## methylated amorphous SiO2 as a model for SiOCH, with 2.8 Si–CH3 nm⁻² and 1.4 OH nm⁻², inhibitor layer of aniline (bound by aniline → C6H6N* + H*, opening a bond of the surface), grafting density 0.7 molecules/nm², 1.45 nm² simulation cell
r2SCAN+rVV10 results
remark: one patch of a glass that a learned potential made; sensitive to the site; the slab may have a lower form; this layer may not form
E_HOMO − E_vac of the slab: -5.40 eV
slab CBM vs. vacuum: -1.27 eV